When a Ga atom (bonded to 4 O; 2.24 Å from the defect) at an O vacancy (charge +2; the missing O was bonded to 3 Ga; nearest metals Ga at 1.4 Å, Ga at 2.2 Å, Ga at 2.4 Å, Ga at 3.4 Å and Ga at 3.5 Å) in a-In-Ga-O (cation ratio In:Ga = 1:5) is calculated with LAK on r2SCAN geometries (remark: such values missed their lab check; a learned potential made the glass; the structure isn't a minimum in HSE06; includes a lasting rearrangement of the glass), the quadrupole coupling C_Q of ⁷¹Ga is 21.6 MHz. We ran RPBE on r2SCAN geometries on the recoil ejection of Cl from the surface of initially bare Ge(100), with buckled dimers (p(2×2)), then modified (added HCl: 0.8 per nm²) (kick along the outward normal to the Cl atom, which has 1 Cl-Ge bond to the surface and is outermost, 1.28 nm² cell at 0 K) (remark: the same calculation in r2SCAN missed its lab check on differences between elements' cohesive energies) and found that its frozen-atom removal energy (to take neutral Cl far away with every atom frozen) is 3.43 eV. When a defect pair of a beryllium-for-gallium substitution and a lithium-for-gallium substitution in β-gallium sesquioxide (charge 0, spin 1/2, on the Ga site with 4 O at a mean 1.84 Å and the Ga site with 4 O at a mean 1.84 Å, about C1 symmetry, nucleus: O with 2 Ga at 1.87 to 1.96 Å and 1 Li at 1.93 Å, with the most spin) is calculated with r2SCAN on HSE06 geometries (remark: in a test radical the isotropic part was over 25% off the all-electron value), the isotropic ¹⁷O hyperfine coupling a is -103 MHz and the axial ¹⁷O hyperfine coupling b (A∥ = a + 2b) is -94.8 MHz. When the reaction Rh(EtCp)(chd)* → Rh(chd)* + (EtCp)* on Rh(111) precovered with 5.7 NH per nm² (1.57 nm² cell, chd: 1,3-cyclohexadiene) is calculated with harmonic transition-state theory on optB88-vdW//rev-vdW-DF2 (remark: the same calculation in rev-vdW-DF2 missed its lab check on clean surfaces' barriers; DFT didn't follow the whole path; may be too fast, as any rise to the separated fragments isn't counted), the log10 of the forward rate constant in s⁻¹ (200 °C) is -6.7, the log10 of the forward rate constant in s⁻¹ (300 °C) is -3.2, the log10 of the forward rate constant in s⁻¹ (400 °C) is -0.8 and the log10 of the reaction probability per collision from the gas (300 °C, if the layer doesn't block it) is -10.9. When tetragonal (P42/nmc) Hf0.5Zr0.5O2 with Mg on 3.12% of the cation sites, compensating vacancies on 1.56% of the O sites and uncompensated vacancies on 1.56% of the O sites (stress-free, one quasi-random Zr16Hf15MgO62 cell) is calculated with r2SCAN+rVV10 (remark: this method missed its lab check), the energy relative to the polar Pca21 phase is 33.1 meV per formula unit. When a defect pair of a carbon-on-silicon antisite defect and a vanadium-for-silicon substitution in 4H-carborundum (4H polytype, charge -1, spin 1, on the quasi-cubic site of Si and the quasi-cubic site of Si, about C1 symmetry, nucleus: V with 4 C at 2.01 to 2.05 Å, part of the defect and with the most spin) is calculated with HSE06, the net spin on the atom (in its Voronoi cell) is 1.873 electrons, the net s spin on the atom (in its PAW sphere) is 0.016 electrons, the net p spin on the atom (in its PAW sphere) is 0.008 electrons and the net d spin on the atom (in its PAW sphere) is 1.801 electrons. When the band of the O-C stretch of CH3 bonded to O (one mode per cell) at the reacting site before the step OMe* + H* → MeOH (earlier: MeOH dissociates at a bond to H) on clean Mo(110) surface (1.1 nm² cell) is calculated with r2SCAN+rVV10, the mean length of the stretching bonds is 1.437 Å and the Cartesian force constant between the bond's two atoms (along the bond) is 17.6 eV/Å². We ran r2SCAN ΔSCF on an O atom (bonded to 3 Hf at 2.07 to 2.45 Å and 1 Ti at 2.10 Å; 3.3 Å from the defect's centre; 2.0 Å into the amorphous HfO2 from the electrode's outer plane) at interstitial H (4.0 Å into the amorphous HfO2 from the electrode's outer plane) in a stack of amorphous HfO2 and amorphous SiO2 between TiN(001) electrodes with 1.7 more O per nm² (remark: atoms' shifts narrowly missed their lab check; one small model of the interface; the stack has a lower, rebuilt form; includes a wider rearrangement of the stack; the oxide's binding energies are probably too high) and found that its core-level O 1s binding energy (from the Fermi level, calibrated to one measured line) is 531.04 eV. We ran r2SCAN+rVV10 on AsH3 adsorbed on bare Ni(111) (coverage 1.20 per nm², intact) (remark: this method missed its lab check; at best metastable, as a reacted form is lower in r2SCAN+rVV10) and found that its adsorption energy (negative if bound) is -1.11 eV. When an O atom (bonded to 1 In and 3 Zn at 2.06 to 2.20 Å) in amorphous In-Zn oxide (In:Zn = 1:2) (defect-free, quenched sample 7) is calculated with r2SCAN with semicore states (remark: such values missed their lab check; a learned potential made the glass), the quadrupole coupling C_Q of ¹⁷O is 4.76 MHz. We ran r2SCAN on an O atom (bonded to 2 Ga and 1 Zn; 3.62 Å from the defect) at an O vacancy with one H 3.7 Å away (charge -1; as H on metal; the missing O was bonded to 2 Ga and 1 Zn; the metals nearest to the vacant site are Zn at 1.4 Å, In at 1.9 Å, Zn at 2.3 Å, Ga at 3.0 Å and Zn at 3.3 Å) in amorphous In-Ga-Zn oxide (In:Ga:Zn = 1:1:2) (remark: such values missed their lab check; a learned potential made the glass; metals trap two of the electrons, and in HSE06 such forms are almost never as stable as charge +1) and found that its quadrupole coupling C_Q of ¹⁷O is 5.02 MHz and its field-gradient asymmetry η is 0.26. We ran r2SCAN on V_Ge near the interface of HfO₂-capped SiO₂ on Si₀.₇₅Ge₀.₂₅(001) strained to Si (4.5 Å into the Si0.75Ge0.25 from interface 4, the lower (001) face of Si0.75Ge0.25 against SiO2, at a site bonded to 1 Ge + 3 Si) (remark: one site in one model; shallow levels aren't counted; a nearby site is lower; a lower state of another sort isn't counted) and found that its stable charge with the Fermi level at the VBM of Si0.75Ge0.25 is 0.00 e and its stable charge with the Fermi level at the CBM of Si0.75Ge0.25 is -2 e. When the band of the Mo-Cl stretch of Cl bonded to Mo (mixed with the Hf-O stretch of O bonded to Hf and Mo; Hf-O stretch of OH bonded to two Hf; 2 modes per cell) at the reacting site after the step O-H* + MoO2Cl2 → O-MoO2Cl* + HCl on hydroxylated (-111)-oriented monoclinic HfO₂ surface with 2.3 × 10¹⁴ terminal and 2.3 × 10¹⁴ bridging OH per cm² (1.3 nm² cell) is calculated with r2SCAN+rVV10 (remark: the product may have lower forms), the mean length of the stretching bonds is 2.270 Å and the Cartesian force constant between the bond's two atoms (along the bond) is 13.7 eV/Å². When the reaction Ru(acac)* → Ru* + acac* on Al/Ru-terminated RuAl(110) (acac: acetylacetonate) is calculated with harmonic transition-state theory on optB88-vdW//rev-vdW-DF2 (remark: the same calculation in rev-vdW-DF2 missed its lab check on barriers), the log10 of the forward rate constant in s⁻¹ (200 °C) is 7.3, the log10 of the forward rate constant in s⁻¹ (300 °C) is 8.2, the log10 of the forward rate constant in s⁻¹ (400 °C) is 8.8 and the log10 of the backward rate constant in s⁻¹ (300 °C, per site at unit coverages) is 8.5. We ran PBEsol on r2SCAN geometries on one impact of a neutral 35 eV Ar atom on GaN(0001) with 75% of a monolayer of Cl, counted per top Ga atom (incident along the normal, aimed at a point 0.1 Å from the middle of the widest gap between the top atoms, on a line that passes 0.89 Å from Ga 0.1 Å below the top and 0.96 Å from N 0.7 Å below the top, slab at 0 K, at the moment of the greatest force on the projectile) (remark: not checked against measurements; one trajectory, not a mean) and found that its potential energy (relative to the slab at rest and the projectile far away) is 15.24 eV. We ran HSE06 on an oxygen self-interstitial in magnesium monoxide in Fm-3m (net spin 1 μB at charge +1 and 0 μB at charge 0) (remark: such energies were too low in their lab check) and found that its vertical emission energy if radiative (electron capture at charge +1) is 4.54 eV and its vertical photoionization energy (hole release from charge +1) is 2.00 eV. When F migration by the interstitial mechanism in Ti5Si3 in P63/mcm (at the highest saddle for diffusion along [001], F next to 3 Ti) is calculated with r2SCAN, the shortest F-Ti distance is 2.02 Å, the distance of F from the nearest ideal Ti site is 1.86 Å and the length of F's hop is 2.56 Å. We ran DD-r2SCAN on a zirconium-for-gallium substitution in zinc-blende gallium monoarsenide in F-43m (in its lowest form at each charge) and found that its relaxation volume (charge +1, Fermi level at the valence band top) is 14.8 Å³, its relaxation volume (charge +1, Fermi level at the conduction band bottom) is 33.1 Å³, its slope of the formation energy with tensile biaxial strain in the (001) plane (charge +1, Fermi level at the valence band top) is -79 meV/% and its slope of the formation energy with tensile strain under uniaxial stress along [110] (charge +1, Fermi level at the valence band top) is -39 meV/%. When gaseous B(OEt)3 (name: triethoxyborane (TEB)) is calculated with G0W0@ωB97X-D3(BJ)//ωB97X-D3(BJ) (remark: not checked against measurements), the binding energy of occupied level 12 (counted from the highest, with levels of like energy grouped) is 20.7 eV, the binding energy of occupied level 13 (counted from the highest, with levels of like energy grouped) is 24.2 eV, the binding energy of occupied level 14 (counted from the highest, with levels of like energy grouped) is 31.0 eV and the binding energy of occupied level 15 (counted from the highest, with levels of like energy grouped) is 32.2 eV. When oxygen vacancy in amorphous In–Si–Zn–O (In:Si:Zn = 3:1:2) is calculated with HSE06 (relaxed in HSE06) (remark: a learned potential made the glass; not checked against measurements; the RPA puts such levels lower in energy; leaves out sites that trap nothing; some of its traps are shallow in r2SCAN, and may ionise in a larger cell), the standard deviation over sites of the transition level (+2/0) is 0.51 eV, the standard deviation over sites of the transition level (+2/0, after any downhill hop at each charge) is 0.42 eV and the standard deviation over sites of the transition level (+2/0, with both charges kept at one site) is 0.57 eV. When an O atom (bonded to 2 Ga and 1 Zn; 3.08 Å from the defect) at an O vacancy (charge +2; the missing O was bonded to 3 Ga; nearest metals Ga at 2.0 Å, Ga at 2.5 Å, Ga at 3.1 Å, Ga at 3.5 Å and Ga at 3.5 Å) in amorphous Ga-Zn oxide (Ga:Zn = 2:1) is calculated with HSE06 on r2SCAN geometries (remark: such values missed their lab check; a learned potential made the glass), the quadrupole coupling C_Q of ¹⁷O is 6.22 MHz. When an indium-for-zirconium substitution in monoclinic zirconium(IV) oxide in P2₁/c (charge 0, spin 1/2, about C1 symmetry, nucleus: Zr with 7 O at 2.06 to 2.28 Å, 2.13 Å from the atom with the most spin) is calculated with HSE06 (remark: a lower, rearranged state exists; the isotropic part is numerically unsure by about 3 MHz; the isotropic part lacks core polarization), the principal ⁹¹Zr hyperfine value (smallest in size) is 9.24 MHz, the principal ⁹¹Zr hyperfine value (middle in size) is 9.80 MHz and the principal ⁹¹Zr hyperfine value (largest in size) is 11.0 MHz. We ran r2SCAN on an O atom (bonded to 1 In, 1 Ga and 2 Zn; 3.80 Å from the defect) at an O vacancy (charge 0; the missing O was bonded to 2 In and 1 Ga; nearest metals In at 1.4 Å, In at 2.3 Å, Ga at 2.4 Å, In at 3.1 Å and Zn at 3.2 Å) in a-InGaZnO₄ model prepared by cooling at 3 K/ps (remark: such values missed their lab check; a learned potential made the glass; the sign means little, as η is near 1) and found that its quadrupole coupling C_Q of ¹⁷O is 3.58 MHz and its field-gradient asymmetry η is 0.93. When an O atom (bonded to 1 H at 1.01 Å, 1 Ga at 1.89 Å and 1 In at 2.19 Å; bonded to the added H; 4.7 Å into the amorphous InGaZnO4 from the interface) at Al on Ga's site with added H (charge +1; 6.3 Å into the amorphous InGaZnO4 from the interface) in a stack of amorphous InGaZnO₄ capped with amorphous SiO₂ (model no. 2) is calculated with PBEsol ΔSCF on HSE06 geometries (remark: atoms' shifts narrowly missed their lab check; one small model of the interface; includes a wider rearrangement of the stack), the core-level O 1s binding-energy shift (relative to the mean line inside the amorphous InGaZnO4 without the defect) is 1.20 eV, the initial-state part of the O 1s shift (relative to the mean line inside the amorphous InGaZnO4 without the defect) is 0.68 eV and the final-state (screening) part of the O 1s shift (relative to the mean line inside the amorphous InGaZnO4 without the defect) is 0.52 eV. We ran r2SCAN+rVV10 on a C atom (bonded to H and 2 C, and to Pt of the surface; one of 3 alike) of intact adsorbed pyridine on clean Pt(111) surface (coverage 0.94 per nm²) and found that its bond length C-H is 1.08 Å, its shortest bond length C-C is 1.43 Å, its longest bond length C-C is 1.47 Å, its bond length C-Pt (to the surface) is 2.19 Å and its height above the adsorbate-free surface's top heavy atom is 2.1 Å. We ran HSE06 ΔSCF on r2SCAN+rVV10 geometries on a Cl atom (bonded to Zr, and to Ti of the surface; one of 3 alike) of intact adsorbed ZrCl4 on bare anatase TiO2(101) (coverage 0.86 per nm²) (remark: not checked against measurements) and found that its core-level Cl 2p3/2 binding-energy shift (relative to Cl bonded to Zr in gaseous ZrCl4) is -2.16 eV. When the reaction Ir(CH2CHCH2)3(g) → Ir(s) + 2 CH2CCH2(g) + 3/2 C2H2(g) + 2 H2(g) is calculated with ωB97M(2) with measured sublimation enthalpies (remark: the same calculation in ωB97M-V missed its lab check), the reaction enthalpy at 298 K is 5.88 eV. We ran r2SCAN + one-dimensional multiphonon theory with HSE06 coupling on a nitrogen-for-oxygen substitution in c-diindium trioxide (net spin 1 μB at charge +2 and 0 μB at charge +1) (remark: one charge is never the lowest (negative U); the host also self-traps holes; the repulsion is overstated; depends on where the coupling is taken; such values missed their lab check badly, and real capture can be far faster) and found that its direct multiphonon capture cross-section at 300 K (hole capture at charge +1) is 4e-21 cm². When an O atom (of a hydroxyl; neighbours In at 2.25 Å (which has 5 O), In at 2.27 Å (5 O), In at 2.51 Å (7 O); H at 0.979 Å; 0.98 Å from the defect) at interstitial H (charge +1; as a hydroxyl; nearest metals Zn at 2.5 Å, In at 2.5 Å, In at 2.8 Å, In at 2.9 Å and Ga at 2.9 Å) in amorphous indium gallium zinc oxide with an atomic ratio of In:Ga:Zn = 3:1:2 (1 eV broadening, energy scale calibrated to ZnO's measured peak) is calculated with LAK with a full core hole on r2SCAN geometries (remark: such values missed their lab check; a learned potential made the glass), the onset of the O K-edge absorption (where the cross-section reaches 0.25 Mb) is 532.79 eV, the centroid of the O K-edge absorption (over 528 to 548 eV) is 538.95 eV, the peak energy of the O K-edge absorption (1st of 2 peaks) is 535.3 eV and the peak energy of the O K-edge absorption (2nd of 2 peaks) is 538.9 eV. When a C atom (in C10H10LaO3; bonded to H and 2 C; C-C 1.38 to 1.42 Å) of the adsorbed product of the step O-La(C5H5)2* + O3 → O-La(C5H5)(C5H5O3)* (earlier: LaCp3 binds at O-H and loses Cp as CpH) on silanol-terminated SiO₂ (α-cristobalite, (101) face) with 4.9 single ≡Si–OH sites per nm² (coverage 0.61 per nm²) is calculated with r2SCAN ΔSCF on r2SCAN+rVV10 geometries (remark: not checked against measurements; the product may have lower forms; less sure, as electrons probably drifted into a level that the hole pulls down), the core-level C 1s binding-energy shift (relative to C bonded to H, 2 C and La in gaseous LaCp3) is 0.28 eV and the final-state (screening) part of the C 1s shift (relative to C bonded to H, 2 C and La in gaseous LaCp3) is -0.47 eV. When the etch step ClF3(g) → ClF (on 1 Si) + 2 F (each on 1 Si) (ClF3 breaking its Cl-F bond) on bare β-Si3N4(0001) (1.50 nm² cell) is calculated with r2SCAN+rVV10 (remark: the surface is metastable, as it has a lower form), the highest occupied level of the slab (before the step, relative to vacuum) is -6.21 eV, the lowest unoccupied level of the slab (before the step, relative to vacuum) is -3.34 eV and the change in the cell's outward dipole (with the products adsorbed, from the surface before the step) is -0.48 e Å. We ran r2SCAN+rVV10 on rutile TiO2 with 2 Sc for Ti and 1 O vacancy in 8 formula units (lowest arrangement found, (110) film clamped to the lattice of RuO2, space group Imm2, the ideal rutile cell's axes a ≤ b) (remark: not checked against measurements; for one orientation of the dopants; the film keeps a shear from its dopants' order; undoped rutile TiO2 comes out much too soft; includes local shifts around the defects) and found that its ionic polarization from formal charges is 12.0 μC/cm².